DFT results

Within GGA-PBEsol, tetragonal Ni5GaAs (space group P4/mmm, No. 123) (remark: without LO-TO splitting) is found to have a highest Γ-point phonon frequency of 315 cm⁻¹.
Within rVV10, C6H2Cl2O4 (space group P21/c) (at 1.5 GPa) (remark: without LO-TO splitting) is found to have a highest Γ-point phonon frequency of 3050 cm⁻¹.